DFT results

PBE0-D3(BJ)//ωB97X-D3(BJ) gives the gas-phase ion-pair formation e⁻ + SnMe3(dmae) → SnMe2(dmae)⁺ + CH3⁻ + e⁻ (dmae: 2-dimethylaminoethoxo) (remark: not checked against measurements) a reaction threshold energy from thermochemistry at 0 K of 7.72 eV.
HSE06 gives a Si atom (bonded to 2 O at 1.65 to 1.66 Å and 1 C at 1.89 Å; 1.5 Å from the defect's centre; 1.1 Å into the amorphous SiO2 from the interface at the C face (000-1) of 4H-SiC) at an O vacancy (charge 0; 1.7 Å into the amorphous SiO2 from the interface at the C face (000-1) of 4H-SiC) in a stack of SiO₂/4H-SiC stack with (0001) and (000-1) interfaces (remark: one small model of the interface) a q_IAO(Si) in the ground state of 1.18 e.
r²SCAN predicts that pristine, atomically flat bcc Mo(110) (1×1 lateral periodicity) (remark: not checked against measurements) has an electron band-switching probability on reflection of 0.07.
r2SCAN with half a core hole predicts that an O atom (neighbours Ga at 1.85 Å (which has 4 O), Zn at 2.10 Å (4 O), Zn at 2.14 Å (5 O), In at 2.22 Å (4 O); 2.32 Å from the defect) at an O vacancy (charge 0; the missing O was bonded to 2 In, 1 Ga and 1 Zn; nearest metals In at 2.0 Å, In at 2.1 Å, Ga at 2.4 Å, Zn at 2.4 Å and In at 3.2 Å) in amorphous InGaZnO4 (1 eV broadening, energy scale calibrated to ZnO's measured peak) (remark: not checked against measurements; a learned potential made the glass) has a maximum cross-section σ_max of the 1st of 3 O K-edge absorption peaks of 1.75 Mb, an O K-edge XAS intensity at the top of peak 2 of 3 (as a cross section) of 0.64 Mb and an O K-edge absorption cross section at the 3rd of 3 peaks of 0.62 Mb.
rev-vdW-DF2 gives the band of the symmetric C-H stretch of CH3 bonded to N (4 modes per cell) at the reacting site after the step Si-H* + HfCp(NMe2)3 → Si-Hf(C5H5)(NMe2)2* + HNMe2 on H-saturated Si(100)-2×1 (two H per dimer, one on each Si) (cell area 1.2 nm²) (remark: the product may have lower forms) an average bond length for the stretching mode of 1.110 Å.
r2SCAN+rVV10 gives Cu_Mo defect in a free-standing 2H-MoTe₂ monolayer (remark: such values missed their lab check) a (0/1-) level relative to the valence band maximum of 0.76 eV, a (0/1-) level's depth below the conduction band minimum of 0.41 eV, a CTL (0/-1) w.r.t. vacuum of -4.31 eV, a (1-/2-) level relative to the valence band maximum of 1.35 eV, a (1-/2-) level's depth below the conduction band minimum of -0.18 eV and a CTL (-1/-2) w.r.t. vacuum of -3.72 eV.
r2SCAN+rVV10//rev-vdW-DF2 gives the surface reaction SiH₂OC(CH₃)(CHC(CH₃)(O))(ads) → SiHOC(CH₃)(CHC(CH₃)(O))(ads) + H(ads) on CsCl-type RuSi(110) with Ru/Si termination (remark: not checked against measurements) a reaction energy E_rxn, non-interacting separate adsorbates of 0.21 eV.
PBE0-D3(BJ)//ωB97X-D3(BJ) gives the gas-phase dissociative ionization e⁻ + MoF5(NHtBu) → MoF5⁺ + NHtBu + 2 e⁻ (remark: not checked against measurements) a reaction threshold energy from thermochemistry at 0 K of 12.16 eV.